First-principles data

C28H30O2S2 (space group P-1) by HSE06+D3(BJ) (remark: doubtful: the cell isn't fully relaxed) → mean electron effective mass 2.16 m_e
tetragonal β-bismuth(III) oxide by GGA-PBEsol → mean electron effective mass 0.29 m_e
BeCu2F4 (space group I-42m) by r²SCAN → mean electron effective mass 0.69 m_e
MgHfTiO5 (space group Cmc21), +1.6% biaxial strain in the (001) plane by GGA-PBEsol (remark: doubtful) → mean electron effective mass 2.74 m_e
C2H8N2 (space group P21/c), at 2 GPa by r²SCAN → mean electron effective mass 0.58 m_e
In2Al4As5Sb (space group P3m1) by r²SCAN → mean electron effective mass 0.08 m_e
C12H24N2Te2 (space group P-1) by rVV10 → mean electron effective mass 2.79 m_e
AlPSSe3 (space group P1) by r²SCAN → mean electron effective mass 0.71 m_e
ZnTe (zinc telluride) (space group F-43m), +3.6% shear strain between [110] and [001] by HSE → mean electron effective mass 0.11 m_e; vs measured: unstrained ZnTe (cubic, F-43m): electron mass = 0.122 m_e
AgTePSe (space group R3m) by LDA (remark: doubtful: the gap is so narrow that the bands may be inverted) → mean electron effective mass 0.06 m_e
ZrGeO4 (space group P4/nbm) by AK13 → mean electron effective mass 1.40 m_e
InLiO2 (space group P63/mmc) by r²SCAN → mean electron effective mass 0.33 m_e
MgC2 (magnesium acetylide) (space group P42/mnm), +1.5% biaxial strain in the (110) plane, other dimensions held by HSE → mean electron effective mass 0.42 m_e
C4H21NO6 (space group P21/m), at 1 GPa by r²SCAN+D3(BJ) → mean electron effective mass 0.87 m_e
LaSH (space group P-6m2) by LDA (VWN) → mean electron effective mass 0.37 m_e
LiLaNiSi (space group F-43m) by GGA-PBEsol → mean electron effective mass 0.66 m_e
β-tin monoselenide, +3% biaxial strain in the (001) plane by rVV10 → mean electron effective mass 0.10 m_e
Zn8S5Se2Te (space group P3m1) by LAK → mean electron effective mass 0.20 m_e
MgAg2GeSe4 (space group P1) by MS1 → mean electron effective mass 0.10 m_e
C5H4N2O2 (space group P21/m), -3% uniaxial strain along [010], other dimensions held by HSE06+D3 (remark: doubtful) → mean electron effective mass 2.71 m_e
MgZn2Hg2Te5 (space group Imm2) by GGA-PBEsol → mean electron effective mass 0.04 m_e
orthorhombic perovskite potassium niobate, at 2.5 GPa by HSE → mean electron effective mass 0.50 m_e
CB4Cl6O (space group R3m), at 1 GPa by GLLB-SC → mean electron effective mass 3.59 m_e
ThZrTiO6 (space group Cm) by r²SCAN (remark: doubtful: two programs disagree under PBEsol) → mean electron effective mass 3.82 m_e
CaNaAuGeS4 (space group C2) by GGA-PBEsol (remark: doubtful) → mean electron effective mass 0.59 m_e
Ga2CS (space group P-4m2) by r²SCAN → mean electron effective mass 0.27 m_e
Sn2Pb2SSe3 (space group P3m1) by r²SCAN (remark: doubtful) → mean electron effective mass 0.67 m_e
KNaPH (space group P3m1), +1.5% uniaxial strain along [11-20] by BEEF-vdW → mean electron effective mass 0.26 m_e
C9H5N (space group P-1), at 2 GPa by PBEsol+D3 (remark: doubtful) → mean electron effective mass 2.81 m_e
SnSi5C6 (space group R3), -1% uniaxial strain along [0001] by LDA → mean electron effective mass 0.38 m_e
CaAt2 (calcium astatide) (space group P-3m1), +3% biaxial strain in the (0001) plane by MS1 → mean electron effective mass 0.23 m_e
C4Cl6 (space group R-3m), at 4.5 GPa by HSE06+D3 (remark: doubtful) → mean electron effective mass 1.08 m_e